Compound; Symmetry; System; Method; Remark; Result; expt.
Rb5AuO2Po; P4/mmm; neutral Rb vacancy (10-fold site), 36-atom cell; r2SCAN+D3(BJ); -; "net spin moment of the cell 1 μB; largest spin moment on one atom 0.114 μB"; -
MgScCu2Ga2(11-20) slab; P-3m1; 8.5 Å film; r²SCAN; -; "mean distance to the nearest neighbour 2.562 Å; distance between the film's outermost nuclei 6.488 Å; shortest distance between two atoms 2.438 Å"; -
InTaO4; I4_1md; neutral V_O defect (next to 2 In and 1 Ta), 24-atom cell; MVS; -; median energy of the optical transitions 7.139 eV; -
Sc4OsCl4; C2/c; -; PBEsol; -; volume 21.2 Å³/atom; -
Hf2CoN2; Fmmm; -; HSE06; -; theoretical band gap 0.00 eV; -
orthorhombic Sb2S3; -; Re_Sb defect (5-fold site), 1 in 16; HSE06; -; "theoretical widest gap near the Fermi level 0.807 eV; theoretical gap between filled and empty levels 0.807 eV; net spin moment of the cell 2 μB; largest spin moment on one atom 1.208 μB"; undoped Sb2S3 (stibnite, Pnma): band gap = 1.72 eV
In2GaAl3P6; Pm; Sn_In defect (site 2 of 2), 1 in 4; r2SCAN+D3(BJ); -; "theoretical widest gap near the Fermi level 1.317 eV; theoretical gap between filled and empty levels 0.000 eV"; -
Fe6GaSi; P4/mmm; -; HSE06; doubtful: it includes the strain energy of another functional's geometry; formation energy -0.01 eV/atom; -
RuNi4Al5; P4/m; (101) surface, 10.7 Å film; HSE06; doubtful: it includes the strain energy of another functional's geometry; surface energy 2.35 J/m2; -
NiAgAl3; P3m1; neutral V_Ag defect, 45-atom cell, from the pure elements; PBEsol; -; formation energy 0.63 eV; -
TaMnCoGa; F-43m; -; PBEsol; -; "density of states within about 0.4 eV of the Fermi level 0.505 states/eV per atom; shear modulus (Hill average) 118.0 GPa; Young's modulus (Hill average) 303.2 GPa; elastic constant C11 374.6 GPa; elastic constant C12 165.6 GPa; elastic constant C44 128.0 GPa"; -
Sr2NiSi3; Pmm2; Fe_Ni defect, 1 in 4; r²SCAN; -; "density of states within about 0.4 eV of the Fermi level 0.371 states/eV per atom; spin polarisation near the Fermi level -0.16 %; net spin moment of the cell 2.378 μB; largest spin moment on one atom 2.619 μB"; -
Sc2AlSi2; C2/m; Ga substituting for Si, 1 in 12; HISS; -; density of states within about 0.4 eV of the Fermi level 0.349 states/eV per atom; -
Hf2GaN(11-20) slab; R3m; 6.3 Å film; PBEsol; -; surface energy 2.09 J/m2; -
In2Te3; C2/m; 2D form, 2 layers; rVV10; -; theoretical smallest direct gap 0.581 eV; bulk In2Te3 (F-43m): smallest direct gap = 1.14 eV (298 K)
SrIrIn2Ga2(001) slab; Pmma; 7.3 Å film; HSE06; doubtful: it includes the strain energy of another functional's geometry; surface energy 0.87 J/m2; -
VMo4; R-3m; -; SevenNet-0 (machine-learned potential); -; formation energy -0.07 eV/atom; -
ordered Zn0.75Cd0.25O2; R-3; -; MACE-MPA-0 (machine-learned potential); -; bulk modulus 131 GPa; -
Hf6Al2N(111) slab; Fm-3m; 10.0 Å film; r2SCAN+SOC; -; density of states within about 0.2 eV of the Fermi level 0.973 states/eV per atom; -
La2Pd3TiGe4; P-4m2; neutral V_Pd defect (4-fold site), 30-atom cell, from the pure elements; PBEsol; -; formation energy 2.88 eV; -
InTe; Fm-3m; Bi_In defect, 1 in 16; r2SCAN+SOC; doubtful: it includes the strain energy of another functional's geometry; substitution energy 0.64 eV; -
In4PAsSb2; I-42m; Sn_In defect, 1 in 16; AM05; doubtful: it includes the strain energy of another functional's geometry; substitution energy 0.34 eV; -
Fe2CoNi3(10-10) slab; P-3m1; 6.4 Å film; r²SCAN; -; "density of states within about 0.2 eV of the Fermi level 0.918 states/eV per atom; spin polarisation near the Fermi level -69.45 %; largest spin moment on one atom 3.034 μB"; -
Zr5C4N(010) slab; Immm; 4.6 Å film; r²SCAN; -; "mean distance to the nearest neighbour 2.196 Å; distance between the film's outermost nuclei 2.275 Å; shortest distance between two atoms 2.156 Å"; -